[transition-state theory on rev-vdW-DF2 with r²SCAN+rVV10's prefactor] isolated Ag adatom on the bare TaC(100) surface (remark: the same calculation in r2SCAN+rVV10 missed its lab check on barriers; only a scale, as the barrier is under 3 kT): rate per path of hopping in the easiest direction (25 °C) = 3.4e+10 s⁻¹, rate per path of hopping in the easiest direction (100 °C) = 6.2e+10 s⁻¹, rate per path of hopping in the easiest direction (250 °C) = 1.2e+11 s⁻¹, rate per path of hopping in the easiest direction (400 °C) = 1.7e+11 s⁻¹
[transition-state theory on r²SCAN+rVV10] individual Ir atom on the (0001) surface of Zn (remark: this method missed its lab check on barriers; the adatom is metastable, as it's lower once it enters or rearranges the surface; the adatom is partly embedded, or the surface buckles under it; the prefactor is assumed, and may be tenfold off): rate per path of hopping in the easiest direction (25 °C) = 0.41 s⁻¹, rate per path of hopping in the easiest direction (100 °C) = 230 s⁻¹, rate per path of hopping in the easiest direction (250 °C) = 330000 s⁻¹, rate per path of hopping in the easiest direction (400 °C) = 2e+07 s⁻¹
[transition-state theory on RPBE with r²SCAN+rVV10's prefactor] isolated Pt(ads) on biaxially strained Ir(111) (ε = −3%, compressive) (remark: not checked against measurements): rate per path of hopping in the easiest direction (25 °C) = 1.1e+08 s⁻¹, rate per path of hopping in the easiest direction (100 °C) = 7.9e+08 s⁻¹, rate per path of hopping in the easiest direction (250 °C) = 7.1e+09 s⁻¹, rate per path of hopping in the easiest direction (400 °C) = 2.4e+10 s⁻¹
[transition-state theory on rev-vdW-DF2 with r²SCAN+rVV10's prefactor] a single Mo adatom on monolayer WS2 under 1.5% of biaxial tension (remark: the same calculation in r2SCAN+rVV10 missed its lab check on barriers; the adatom is metastable, as it's lower once it enters or rearranges the surface; assumes that the spin changes freely along the path; functionals disagree on its spin): rate per path of hopping in the easiest direction (25 °C) = 60000 s⁻¹, rate per path of hopping in the easiest direction (100 °C) = 1.9e+06 s⁻¹, rate per path of hopping in the easiest direction (250 °C) = 1e+08 s⁻¹, rate per path of hopping in the easiest direction (400 °C) = 9.1e+08 s⁻¹
[transition-state theory on rev-vdW-DF2 with r²SCAN+rVV10's prefactor] isolated H adatom on the bare ZrN(100) surface (remark: the same calculation in r2SCAN+rVV10 missed its lab check on barriers; the program warned about an electronic state): rate per path of hopping in the easiest direction (25 °C) = 7.6e+08 s⁻¹, rate per path of hopping in the easiest direction (100 °C) = 4.8e+09 s⁻¹, rate per path of hopping in the easiest direction (250 °C) = 4e+10 s⁻¹, rate per path of hopping in the easiest direction (400 °C) = 1.3e+11 s⁻¹
[transition-state theory on rev-vdW-DF2 with r²SCAN+rVV10's prefactor] isolated Au adatom on an α-Al2O3(0001) slab hydroxylated to 15.3 bridging OH per nm² (remark: the same calculation in r2SCAN+rVV10 missed its lab check on barriers): rate per path of hopping in the easiest direction (25 °C) = 350000 s⁻¹, rate per path of hopping in the easiest direction (100 °C) = 7.8e+06 s⁻¹, rate per path of hopping in the easiest direction (250 °C) = 2.7e+08 s⁻¹, rate per path of hopping in the easiest direction (400 °C) = 2e+09 s⁻¹
[transition-state theory on r²SCAN+rVV10 with PBEsol's prefactor] isolated Co adatom on Rh(111) under 1.5% biaxial tensile strain (remark: not checked against measurements; the slab's magnetism may be an artefact): rate per path of hopping in the easiest direction (25 °C) = 1.3e+10 s⁻¹, rate per path of hopping in the easiest direction (100 °C) = 3.9e+10 s⁻¹, rate per path of hopping in the easiest direction (250 °C) = 1.4e+11 s⁻¹
[transition-state theory on r²SCAN+rVV10 with rev-vdW-DF2's prefactor] one iridium atom adsorbed on the bare (001) face of β-phase Mo2N (remark: this method missed its lab check on barriers; a lower route may have been missed; a lower site may have been missed; the adatom is metastable, as it's lower once it enters or rearranges the surface; the slab's magnetism may be an artefact): rate per path of hopping in the easiest direction (25 °C) = 3.1e-12 s⁻¹, rate per path of hopping in the easiest direction (100 °C) = 1.6e-07 s⁻¹, rate per path of hopping in the easiest direction (250 °C) = 0.039 s⁻¹, rate per path of hopping in the easiest direction (400 °C) = 38 s⁻¹